DFT results

formula, space group, case, theory, result
IrNi7, Fm-3m, "Ag substituting for Ni (next to 2 Ir and 10 Ni), 1 in 28", HSE06, electronic DOS in a window of about ±0.4 eV centered on the Fermi energy 0.294 states/eV per atom; spin polarisation of the electronic states near the Fermi level -28.40 %; cell spin magnetic moment 28.08 Bohr magnetons; maximum local spin moment 1.137 Bohr magnetons
ordered TiNbSi1.25Ge0.75, Pm, -, r²SCAN, electronic DOS in a window of about ±0.4 eV centered on the Fermi energy 0.496 states/eV per atom
CaSn2Y, P4/mmm, "La-for-Y substitution (La_{Y}), dopant: La, 25%", AM05, electronic DOS in a window of about ±0.4 eV centered on the Fermi energy 0.612 states/eV per atom
Au2Ba3P4Zn2, P-3m1, "neutral P-on-Au antisite defect (P_{Au}), simulation box of 33 atoms", r²SCAN, electronic DOS in a window of about ±0.4 eV centered on the Fermi energy 0.164 states/eV per atom
ordered SrAg2In1.5Al0.5, P-4m2, "neutral Ag self-interstitial (Ag_{i}), simulation box of 30 atoms", r²SCAN+SOC, electronic DOS in a window of about ±0.4 eV centered on the Fermi energy 0.444 states/eV per atom
As2TaW, Amm2, -, HSE06, electronic DOS in a window of about ±0.4 eV centered on the Fermi energy 0.444 states/eV per atom
ordered W0.5Mo0.5Ni, P4/mmm, "Nb-for-W substitution (Nb_{W}), 1 out of 8", HSE06, electronic DOS in a window of about ±0.4 eV centered on the Fermi energy 0.629 states/eV per atom
CGeSi, P1, "Pb-for-Ge substitution (Pb_{Ge}) (site 3 of 4), 1 out of 8", MS1, electronic DOS in a window of about ±0.4 eV centered on the Fermi energy 0.124 states/eV per atom